{"compound": "hafnia", "space_group": "Pnma", "method": "HSE06+BSE", "refractive index at 589 nm including excitonic effects": 2.185, "measured": "HfO2 (phase not stated): refractive index = 1.95 (infrared)"}
{"compound": "AlGa3N4", "space_group": "P-43m", "method": "HSE06+BSE", "refractive index at 589 nm including excitonic effects": 2.335}
{"compound": "rock salt strontium oxide", "system": "-0.8% equibiaxial strain in (001)", "method": "HSE06+BSE", "refractive index at 589 nm including excitonic effects": 2.080, "measured": "unstrained SrO (Fm-3m): refractive index = 1.87 (at 589.3 nm, 293 K)"}
{"compound": "LiO6ScSn2", "space_group": "R3", "method": "HSE06+BSE", "refractive index at 589 nm including excitonic effects": 2.053}
{"compound": "K2Mg2O7Si2", "space_group": "P-31m", "method": "HSE06+BSE", "refractive index at 589 nm including excitonic effects": 1.766}
{"compound": "KNaMg2Si4O10F2", "space_group": "C2/m", "system": "-4.5% uniaxial strain along [100]", "method": "HSE06+BSE", "refractive index at 589 nm including excitonic effects": 1.607}
{"compound": "Hf3O8Zr", "space_group": "Pm", "method": "HSE06+BSE", "refractive index at 589 nm including excitonic effects": 2.379}
{"compound": "aluminum oxide", "space_group": "P63/mmc", "method": "HSE06+BSE", "refractive index at 589 nm including excitonic effects": 1.850, "measured": "Al2O3 (sapphire, R-3c): refractive index = 1.76 (visible)"}
{"compound": "AlGaN2", "space_group": "P3m1", "system": "-1.2% equibiaxial strain in (10-10)", "method": "HSE06+BSE", "refractive index at 589 nm including excitonic effects": 2.294}
{"compound": "lonsdaleite (C)", "space_group": "P63/mmc", "method": "HSE06+BSE", "refractive index at 589 nm including excitonic effects": 2.369, "measured": "C (phase not stated): refractive index = 2.419"}
{"compound": "Al2GeO6Zn", "space_group": "R3", "method": "HSE06+BSE", "refractive index at 589 nm including excitonic effects": 1.896}
{"compound": "B3 beryllium sulfide", "system": "-1% equibiaxial strain in (111)", "method": "G0W0+BSE", "refractive index at 589 nm including excitonic effects": 2.423}